DFT results

HSE06 on r2SCAN geometries predicts that an O atom (bonded to 2 In, 1 Ga and 1 Zn at 2.05 to 2.18 Å) in amorphous InGaZnO4 of low density (5.24 g/cm³) (defect-free, quenched sample 6) (remark: such values missed their lab check; a learned potential made the glass) has a ¹⁷O quadrupolar coupling constant C_Q of -2.07 MHz.